PBEsol, Reuss's bound at 300 K gives tungsten rhenium oxide (WReO6) in Fm-3m, #225 a PBEsol Reuss bulk modulus K_R at 300 K of 248.4 GPa. HSE06 gives Ga2S3 in Cmc21 a calculated band gap E_g of 3.37 eV. As measured, Ga2S3 (Cc) has a band gap of 3.4 eV.